hafnium silicate (HfSiO4) [No. 141], Al–N complex (AlSi–NO), charge +3, spin 1/2, about C1 symmetry, nucleus: O with 1 Si at 1.63 Å and 2 Hf at 2.14 to 2.22 Å, 3.14 Å from the atom with the most spin by r²SCAN on HSE06 geometries → nuclear quadrupole coupling constant of ¹⁷O -2.25 MHz, local spin population from Voronoi analysis 0.006 electrons
the gas-phase oxidative addition Ir(acac)(cod) + CH4 → IrH(acac)(CH3)(cod), acac: acetylacetonate, cod: 1,5-cyclooctadiene by transition-state theory with Eckart tunneling on PW6B95-D3(BJ)//ωB97X-D3(BJ) (remark: the same calculation in ωB97M-V missed its lab check on rates; may be far slower at low pressure) → log10 of the high-pressure-limit rate constant (cm³ molecule⁻¹ s⁻¹) at 100 °C -33.0, log10 of the high-pressure-limit rate constant (cm³ molecule⁻¹ s⁻¹) at 200 °C -28.8, log10 of the high-pressure-limit rate constant (cm³ molecule⁻¹ s⁻¹) at 300 °C -25.9, log10 of the high-pressure-limit rate constant (cm³ molecule⁻¹ s⁻¹) at 400 °C -23.9
aluminum nitride (AlN), C–Ti complex (CN–TiAl), charge -1, spin 1/2, about Cs symmetry, nucleus: Al with 3 N at 1.91 to 1.92 Å and 1 C at 1.92 Å, 3.0 Å from the atom with the most spin by HSE06 → ²⁷Al CQ -5.40 MHz, EFG asymmetry (Vxx − Vyy)/Vzz 0.06, local spin population from Voronoi analysis -0.001 electrons, atomic s spin population ρs (PAW sphere) -0.001 electrons, site-projected net spin of p character (PAW sphere) -0.001 electrons, d contribution to the site's PAW-sphere spin magnetisation -0.001 electrons
pristine Au(111), ordered monolayer of the alkyne C14H26 (R-C≡CH → RCC* + ½ H2, R = dodecyl), molecules packed at 3.92 per nm², 2 to a cell by rev-vdW-DF2 (remark: not checked against measurements; without the herringbone reconstruction) → grafting energy per molecule from the vapour onto the ungrafted surface (favourable when negative) -0.74 eV, SAM formation energy per area vs the unfunctionalized surface and gas-phase precursor (favorable when negative) -2.9 eV/nm², substrate work function before coating 5.49 eV